{"compound": "Li2Ni2B", "space_group": "Pbam", "method": "r2SCAN", "density [g/cm^3]": 4.32, "cohesive energy per atom [eV atom⁻¹]": 3.94, "DOS(EF) [per eV per atom]": 0.216}
{"compound": "Al2SiS", "space_group": "I-42d", "method": "HSE06", "theoretical energy band gap [eV]": 1.75}
{"compound": "Ga₂BeGeN₄", "space_group": "Pmn2₁", "method": "r2SCAN", "density [g/cm^3]": 5.60, "E_compound − E_competing phases [meV atom⁻¹]": 19, "cohesive energy per atom [eV atom⁻¹]": 4.75}
{"compound": "Ti3SnO", "space_group": "Cmcm", "system": "(130) surface", "method": "r2SCAN", "surface energy per unit area [J/m²]": 1.16}
{"compound": "TcSi₂₂O₄₈P", "space_group": "C2", "method": "r2SCAN", "density [g/cm^3]": 2.77, "E_compound − E_competing phases [meV atom⁻¹]": 61, "cohesive energy per atom [eV atom⁻¹]": 6.33}
{"compound": "Ca₂Ge₄O₉", "space_group": "P1̄", "method": "r2SCAN", "modulus of elasticity in shear [GPa]": 31, "modulus of elasticity [GPa]": 78}
{"compound": "ordered Cs₀.₅Na₀.₅Ca₃SiAs", "space_group": "P2/m", "method": "r2SCAN", "cell volume per atom [Å^3/atom]": 33.4}
{"compound": "Sn₃Ca₄Sr₅Na₂O₄", "space_group": "Cmmm", "method": "r²SCAN+rVV10", "cell volume per atom [Å^3/atom]": 23.8}